Calculated properties

crystal, symmetry, case, functional, remark, result
MgZn5O6, "P3m1, #156", "neutral lithium interstitial (Li_i), 36-atom cell, μ_i = μ_i(pure element)", r2SCAN, doubtful: it includes the strain energy of another functional's geometry, formation energy -0.04 eV
HfTaSe4, "C2/m, #12", "nanosheet, 4-layer slab", optB88-vdW, -, DOS near E_F (about ±0.2 eV) 0.384 states/eV per atom
SrRu2As2, I4/mmm, "(100) surface, 4.2 Å film", PBEsol, -, specific surface energy 1.52 J m-2
TiCrB4, "P6/mmm, #191", -, r2SCAN, -, lattice parameter a 3.022 Å; cell length c 6.222 Å
TaVC2(11-20) surface, "R-3m, #166", slab thickness = 4.6 Å, PBE, -, mean nearest-neighbour (NN) spacing 2.079 Å; film thickness t from the outermost nuclear positions 3.120 Å; minimum interatomic distance 1.987 Å
Sc3In2GaN6(010) surface, "C2/m, #12", slab thickness = 14.4 Å, HSE06, -, calculated E_g (direct) 1.679 eV
WMoSe2Te2, "P-6m2, #187", "neutral molybdenum-on-tungsten antisite defect (MoW), -0.75% biaxial epitaxial strain on (0001) (ordered-phase indexing), 24-atom simulation cell", LDA, -, calculated largest energy gap near the Fermi level 0.548 eV; calculated occupied-unoccupied gap 0.548 eV
Na2BiSbO6, "R3, #146", "cadmium incorporated on the sodium sublattice (CdNa) (site 2 of 2), 1 in every 8 substituted", PBE, -, "lattice parameter a 5.575 Å; cell length c 16.01 Å; doped-site bond distance d_avg, averaged over the 6 nearest neighbours 2.427 Å; relative variation of the volume per atom 0.011 %"